Computed values

crystal & theory & remark & activation energy along the proposed path, from the adsorbed reactant [eV] \\
\hline
elementary step *Mo((CH$_{3}$)$_{3}$CN)(N(CH$_{3}$)$_{2}$) → *Mo(N(CH$_{3}$)$_{2}$) + *(CH$_{3}$)$_{3}$CN over Mo(110) & r2SCAN+rVV10//rev-vdW-DF2 & the same calculation in rev-vdW-DF2 missed its lab check; no saddle was found on the path & 0.24 \\